Task: estimate the optB88-vdW//rev-vdW-DF2 result for SiCl2CH3 adsorbed at the Ru/Si-terminated (110) face of CsCl-type RuSi (remark: the same calculation in rev-vdW-DF2 missed its lab check).
Answer: formation energy relative to CH4(g), SiH4(g), HCl(g) and H2(g) -2.96 eV

Q: What does optB88-vdW//rev-vdW-DF2 give for the Mo(C2H5)Br3 adsorbate on Mo(110) (remark: the same calculation in rev-vdW-DF2 missed its lab check; some starts fell apart, so it may be short-lived)?
A: The formation energy relative to Mo(s), HBr(g), CH4(g) and H2(g) is -4.60 eV.